At the PBE+D3(BJ) level, As substituting for S (As_S) in tungsten(IV) sulfide (WS2) (space group P63/mmc) (1 out of 16) shows a cell parameter a of 3.169 Å, a length of lattice vector c of 11.99 Å, a ⟨d⟩ from the doped site to its 3 NNs of 2.533 Å and a volumetric strain based on volume per atom of -0.118 %.